First-principles data

- Bi2 O4 Pb1 (R-3m): DFT (LDA) formation enthalpy -1.4 eV atom⁻¹
- Ag1 Mo1 (Amm2): PET-OMat-S (machine-learned potential) formation enthalpy 0.5 eV atom⁻¹
- ordered Sn0.5Ge0.5Se2 (I-4): DFT-PBEsol formation enthalpy -0.2 eV atom⁻¹
- Nb5 Ni1 (Cmmm): hybrid DFT (HSE06) formation enthalpy 0.0 eV atom⁻¹